DFT results

## Ta$_4$C$_2$SeS$_3$ (Pm, monoclinic)
r²SCAN+D3(BJ) results
average bond length from S to its 3 closest atoms: 2.480 Å
average bond length from Se to its 3 closest atoms: 2.602 Å

## Cd$_2$SnSe$_3$S (P1, triclinic)
hybrid DFT (HSE06) results
average bond length from S to its 3 closest atoms: 2.517 Å

## MnAsSe$_2$S$_2$ (P-1, triclinic)
r²SCAN+rVV10 results
average bond length from S to its 3 closest atoms: 2.401 Å

## Bi$_2$In$_2$Te$_5$S (Pm, monoclinic)
rVV10 results
average bond length from S to its 3 closest atoms: 2.690 Å
average bond length from Te to its 3 closest atoms: 3.095 Å

## La$_5$NO$_2$Se$_2$S$_2$ (C2/m, monoclinic)
DFT (r2SCAN) results
average bond length from S to its 3 closest atoms: 2.946 Å
average bond length from Se to its 3 closest atoms: 3.083 Å

## InCuHfS$_3$ (P2$_1$/m, monoclinic)
DFT (r2SCAN) results
average bond length from S to its 3 closest atoms: 2.472 Å

## HfTaTeSSe2 (C2/m)
r²SCAN+D3(BJ) results
average bond length from S to its 3 closest atoms: 2.504 Å
average bond length from Te to its 3 closest atoms: 2.807 Å

## ScBi$_2$SeS$_3$Cl (Cm, monoclinic)
DFT-PBEsol results
average bond length from S to its 3 closest atoms: 2.629 Å
average bond length from Se to its 3 closest atoms: 2.739 Å

## SnGe$_2$S$_3$ (P2$_1$/m, monoclinic)
DFT-PBEsol results
average bond length from S to its 3 closest atoms: 2.504 Å

## In$_2$S$_5$ (C2/m, monoclinic)
HSE06+D3 results
average bond length from S to its 3 closest atoms: 2.468 Å

## InSbTe$_2$S (Cm, monoclinic)
r²SCAN+D3(BJ) results
average bond length from S to its 3 closest atoms: 2.629 Å
average bond length from Te to its 3 closest atoms: 3.008 Å

## Sn$_6$Se$_{11}$S (Cm, monoclinic)
r²SCAN+D3(BJ) results
average bond length from S to its 3 closest atoms: 2.610 Å
average bond length from Se to its 3 closest atoms: 2.709 Å